ZrGe2O6 (P-31m) by r2SCAN+rVV10 => lattice thermal conductivity in its best direction at 300 K by the Boltzmann equation in r2SCAN 19.16 W/(m K)
BaCuScS3 (Cmcm) by r2SCAN meta-GGA => lattice thermal conductivity in its best direction at 300 K by the Boltzmann equation in r2SCAN 4.32 W/(m K)
half-Heusler TiPtSn (F-43m) by r2SCAN meta-GGA => lattice thermal conductivity in its best direction at 300 K by the Boltzmann equation in r2SCAN 18.57 W/(m K)
BaGeTeO6 (P312) by r2SCAN meta-GGA => lattice thermal conductivity in its best direction at 300 K by the Boltzmann equation in r2SCAN 10.01 W/(m K)
chalcopyrite magnesium silicon arsenide by r2SCAN meta-GGA => lattice thermal conductivity in its best direction at 300 K by the Boltzmann equation in r2SCAN 21.35 W/(m K)
MgBeGe2P4 (I-4) by r2SCAN meta-GGA => lattice thermal conductivity in its best direction at 300 K by the Boltzmann equation in r2SCAN 28.52 W/(m K)
MgBeSi2As4 (I-4) by r2SCAN meta-GGA => lattice thermal conductivity in its best direction at 300 K by the Boltzmann equation in r2SCAN 30.67 W/(m K)
ordered W0.75Mo0.25Se2 (P-6m2) by r2SCAN+rVV10 => lattice thermal conductivity in its best direction at 300 K by the Boltzmann equation in r2SCAN 53.93 W/(m K)